Simulation summary

compound & space group & theory & magnetization M [Bohr magnetons per atom] \\
\hline
tetragonal Re$_2$TlRbO$_8$ & I$\bar{4}$, tetragonal & r2SCANh & 0.00 \\
orthorhombic RbAgC$_3$N$_3$ & C222, orthorhombic & r²SCAN & 0.00 \\
monoclinic ZrSc$_2$As$_2$Se$_2$ & P2$_1$/c, monoclinic & r2SCAN+rVV10 & 0.00 \\
orthorhombic MnLiSiO$_4$ & Cmcm, orthorhombic & r2SCAN+U & 0.00 \\
tetragonal K$_2$TcI$_6$ (potassium hexaiodotechnetate) & I4/m, tetragonal & r2SCAN+rVV10 & 0.00 \\
rhombohedral PbO (plumbous oxide) & R3m, rhombohedral & HSE06+D3 & 0.00 \\
monoclinic Ni$_7$Zr$_2$ & C2/m, monoclinic & r²SCAN & 0.00 \\
FeRuAl2 & I4/mmm & r²SCAN & 0.00 \\
monoclinic BiTaO$_4$ (bismuth orthotantalate) & C2/c, monoclinic & r²SCAN & 0.00 \\
CsCl-type ruthenium monosilicide & Pm$\bar{3}$m, cubic & r²SCAN & 0.00 \\
cubic Cs$_2$S (dicesium sulfide) & Fm$\bar{3}$m, cubic & r²SCAN & 0.00 \\
hexagonal Pt$_5$La & P6/mmm, hexagonal & r²SCAN & 0.00 \\
monoclinic MgH$_2$F$_4$ & P2$_1$/c, monoclinic & rev-vdW-DF2 & 0.00 \\
CaTaF7 & Cmcm & HSE06 & 0.00 \\
cubic RuRbO$_3$ & Pm$\bar{3}$m, cubic & r2SCAN+rVV10 & 0.00 \\
hexagonal Al$_4$Au$_2$Y$_3$ & P$\bar{6}$2m, hexagonal & r²SCAN & 0.00 \\